Computed values

We ran HSE06 on GeAs2Te4 (space group R-3m) (-1% uniaxial strain along [11-20]) and found that its computed E<sub>g</sub> is 0.3 eV.
We ran HISS on NiV<sub>2</sub>S<sub>4</sub> (space group C2/m) (remark: doubtful: a missing or small moment may come from starting with too little spin, or none) and found that its computed E<sub>g</sub> is 0.0 eV.
We ran r²SCAN on VCu (space group Pm-3m) (on the lattice of VRu) and found that its computed E<sub>g</sub> is 0.0 eV.
When CsSnI2Br (phase not stated) is measured, the optical gap is 1.37 eV (Tauc plot). We ran HSE06@PBE on CsSnI<sub>2</sub>Br (space group Pmmm) (started as Pmmm) and found that its computed E<sub>g</sub> is 2.1 eV.
When Ag<sub>2</sub>SnCl<sub>6</sub> (space group R-3) (-1% biaxial strain in the (0001) plane) is calculated with DD-PBE0, the computed E<sub>g</sub> is 4.0 eV.
We ran PBEsol on Cu<sub>3</sub>IrAl<sub>8</sub> (space group Pm-3m) and found that its computed E<sub>g</sub> is 0.0 eV.
When Au<sub>6</sub>Cu<sub>2</sub>Zn (space group Fmmm) is calculated with HSE06 (remark: doubtful: it relaxed to a cell whose proportions differ from the given one's by over 8%), the computed E<sub>g</sub> is 0.0 eV.
We ran evGW0@r2SCAN on C<sub>10</sub>H<sub>6</sub>S<sub>2</sub> (space group P-1) (at 0.5 GPa) and found that its computed E<sub>g</sub> is 4.6 eV.